DFT results

crystal	case	theory	remark	result
amorphous MoO3 with 4.1 OH per nm² (a model of molybdenum's native oxide)	bis(ethylcyclopentadienyl)ruthenium adsorbed on a full inhibitor layer of butanethiol (bound by BuSH + OH* → C4H9S* + H2O; 4.1 per nm²), 1.46 nm² cell	transition-state theory on optB88-vdW//r2SCAN+rVV10	not checked against measurements; one patch of a glass that a learned potential made; with estimated vibrations	Arrhenius Ea for molecular desorption at 250 °C 1.10 eV; log10 of the rate constant for non-dissociative desorption in s⁻¹ at 150 °C 5.2; log10 of the rate constant for non-dissociative desorption in s⁻¹ at 250 °C 7.7; log10 of the rate constant for non-dissociative desorption in s⁻¹ at 350 °C 9.4
pristine (100) surface of TiN	reaction [CH3O]* + Mo(CO)6 → [CH3O]Mo(CO)5* + CO at a full inhibitor layer of trimethoxy(propyl)silane (bound by Si(nPr)(OMe)3 → SiC5H13O2* + CH3O*; 1.7 per nm²), cell footprint 1.78 nm², gas pressure set to 10 Pa	transition-state theory on optB88-vdW//r2SCAN+rVV10	not checked against measurements; an unconfirmed saddle; with estimated vibrations	Ea(from adsorbed state, 250 °C) in the Arrhenius rate law 1.18 eV; common logarithm of the forward reaction rate coefficient (per second, from the adsorbed state) at 250 °C 1.7; log kb (base 10, backward reaction, s⁻¹) at 250 °C 9.6; log10 of the reaction probability at 250 °C -10.4
molybdenum (110) surface with an ordered (2×1) oxygen adlayer in three-fold hollows at half-monolayer coverage	reaction Hf(NMe2)4 → C8H23HfN4* + H* (by C-H scission, on the surface's metal atoms; Hf(NMe2)4 = tetrakis(dimethylamido)hafnium) at a full inhibitor layer of aniline (bound by aniline → C6H6N* + ½ H2; 3.9 per nm²), 1.82 nm² periodic slab model	r2SCAN+rVV10	not checked against measurements; a product has no bond to the surface, and might desorb; the inhibitors move aside, over an unknown barrier	energy change of reaction from isolated reactants to adsorbed products 0.21 eV
W(110) (clean surface)	reaction [C8H18O3P]* + MoCl5 → Cl* + [C8H18O3P]MoCl4* at a full inhibitor layer of octylphosphonic acid (bound by OctPO3H2 → PC8H18O3* + ½ H2; 5.4 per nm²), less one molecule per cell,, 1.48 nm² periodic slab model	r2SCAN+rVV10	not checked against measurements; from a constrained structure, not a true saddle; the reference layer relaxed to a lower form	saddle-point energy relative to the isolated reactants -2.27 eV
amorphous Al2O3 with 7.2 OH per nm²	MoO2Cl2 adsorbed on a full inhibitor layer of pinacolborane (bound by HBpin + H* → BC6H12O2* + H2; 2.7 per nm²), 1.11 nm² cell	transition-state theory on r2SCAN+rVV10	not checked against measurements; one patch of a glass that a learned potential made; the slab has a lower form; with estimated vibrations	Arrhenius Ea for molecular desorption at 400 °C 0.46 eV; log10 A (s⁻¹), molecular desorption, 400 °C 16.4; log10 of the rate constant for non-dissociative desorption in s⁻¹ at 250 °C 12.0; log10 of the rate constant for non-dissociative desorption in s⁻¹ at 400 °C 13.0
pristine amorphous HfO2	reaction Ru(tmm)(CO)3 → Ru(tmm)(CO)2* + CO (Ru(tmm)(CO)3 = tricarbonyl(trimethylenemethane)ruthenium) at a full inhibitor layer of aniline (bound by aniline → C6H6N* + H*; 1.7 per nm²), less one molecule per cell,, cell footprint 1.19 nm², gas pressure set to 10 Pa	transition-state theory on optB88-vdW//r2SCAN+rVV10	not checked against measurements; one patch of a glass that a learned potential made; the reference layer relaxed to a lower form; with estimated vibrations	Ea(from adsorbed state, 250 °C) in the Arrhenius rate law 1.40 eV; common logarithm of the forward reaction rate coefficient (per second, from the adsorbed state) at 250 °C -0.4; log kb (base 10, backward reaction, s⁻¹) at 250 °C 8.6; activation energy from the local Arrhenius slope for gaseous product desorption at 250 °C 0.38 eV; lg(k_des/s⁻¹) for gaseous product desorption, T = 250 °C 11.3; log10 of the reaction probability at 250 °C -8.1
Cu(111) (clean surface)	reaction Ru(tmm)(CO)3 → C7H5O3Ru* + H* (by C-H scission; Ru(tmm)(CO)3 = tricarbonyl(trimethylenemethane)ruthenium), 0.88 nm² periodic slab model	optB88-vdW//r2SCAN+rVV10	r2SCAN+rVV10 missed its lab check on barriers; a lower, reacted state exists	activation barrier relative to the adsorbed state 0.84 eV
Ru(0001) (clean surface)	reaction Ta(NMe2)5 → Ta(NMe2)4* + NMe2* (Ta(NMe2)5 = pentakis(dimethylamido)tantalum) at a full inhibitor layer of bis(dimethylamino)dimethylsilane (bound by SiMe2(NMe2)2 → SiC6H17N2* + ½ H2; 1.9 per nm²), less one molecule per cell,, cell footprint 1.57 nm², gas pressure set to 10 Pa	transition-state theory on rev-vdW-DF2//r2SCAN+rVV10	not checked against measurements; from a constrained structure, not a true saddle; the inhibitors move aside, over an unknown barrier; the top may be a constrained point on the way into the layer; with estimated vibrations	common logarithm of the forward reaction rate coefficient (per second, from the adsorbed state) at 250 °C -6.4